Computed values

When K3CuS2 in R-3c, #167 is calculated with r²SCAN+rVV10 (remark: without LO-TO splitting), the highest optical phonon frequency at Γ is 418 cm-1.
We ran r2SCAN on Ba2LaRuO6 in R-3 (remark: without LO-TO splitting) and found that its highest optical phonon frequency at Γ is 738 cm-1.
When Na4LiCe3Se8 in R-3m, #166 is calculated with r²SCAN+rVV10 (remark: without LO-TO splitting), the highest optical phonon frequency at Γ is 222 cm-1.
When Pb(IO3)2 in Pbcn is calculated with r²SCAN+rVV10 (remark: without LO-TO splitting), the highest optical phonon frequency at Γ is 785 cm-1.
We ran r2SCAN on LaY3O6 in C2 (remark: without LO-TO splitting) and found that its highest optical phonon frequency at Γ is 577 cm-1.
When B1 KH is calculated with r2SCAN (remark: without LO-TO splitting), the highest optical phonon frequency at Γ is 480 cm-1.
We ran r²SCAN+U+rVV10 on NiRe2O8 in C2/m, #12 (remark: without LO-TO splitting) and found that its highest optical phonon frequency at Γ is 1040 cm-1.
When BiTaF8 in P2_1/m, #11 is calculated with r²SCAN+rVV10 (remark: without LO-TO splitting), the highest optical phonon frequency at Γ is 716 cm-1.
We ran r2SCAN on YScOSe2 in P4/nmm, #129 (remark: without LO-TO splitting) and found that its highest optical phonon frequency at Γ is 531 cm-1.
When MgSb2S4 in C2/m, #12 is calculated with r²SCAN+rVV10 (remark: without LO-TO splitting), the highest optical phonon frequency at Γ is 336 cm-1.
When Ba2MgF6 in I4/mmm, #139 is calculated with r2SCAN (remark: without LO-TO splitting), the highest optical phonon frequency at Γ is 553 cm-1.
We ran r2SCAN on LiHoO2 in P21/c (remark: without LO-TO splitting) and found that its highest optical phonon frequency at Γ is 647 cm-1.
When Li2Si2O5 in Pbcn, #60 is calculated with r2SCAN (remark: without LO-TO splitting), the highest optical phonon frequency at Γ is 1272 cm-1.
We ran r²SCAN+rVV10 on C14H8CuF4N4O4 in P-1, #2 (remark: without LO-TO splitting) and found that its highest optical phonon frequency at Γ is 3289 cm-1.
We ran r²SCAN+rVV10 on koettigite (Zn3(AsO4)2·8H2O) (remark: without LO-TO splitting) and found that its highest optical phonon frequency at Γ is 3493 cm-1.
When CsNa3P4O12·4H2O in Imm2, #44 is calculated with r2SCAN (remark: without LO-TO splitting), the highest optical phonon frequency at Γ is 3649 cm-1.